{"compound": "rutile TiO₂ supercell (8 formula units) containing 1 oxygen vacancy and 2 Al substituting for Ti", "system": "lowest arrangement found, (001) film at -1% biaxial strain, space group Cm, the ideal rutile cell's axes a ≤ b, single domain at 0 K and fixed strain", "method": "LDA", "remark": "the same calculation in r2SCAN+rVV10 missed its lab check; r2SCAN+rVV10 missed a lab check of how strain shifts anatase's soft mode; undoped rutile TiO2 comes out much too soft", "field-induced polarization perpendicular to the film at 1 MV/cm, for the softer field polarity [μC/cm²]": 5.75, "out-of-plane energy storage density at 1 MV/cm (softer polarity) [J/cm³]": 2.88}
{"compound": "perovskite SrTiO₃:Zr (1 Zr_Ti per 4 f.u.)", "system": "(001) film at +3% biaxial strain, space group P1, pseudocubic axes a ≤ b, single domain at 0 K and fixed strain", "method": "LDA", "remark": "the same calculation in r2SCAN+rVV10 missed its lab check; for one orientation of the dopants; seems to include a switch that may be irreversible; the cell is polar, so this may be a frozen ferroelectric's response; r2SCAN+rVV10 missed a lab check of how strain shifts anatase's soft mode; omits the quantum motion that keeps real SrTiO3 non-polar", "field-induced polarization perpendicular to the film at 1 MV/cm, for the softer field polarity [μC/cm²]": 12.96, "out-of-plane energy storage density at 1 MV/cm (softer polarity) [J/cm³]": 3.14}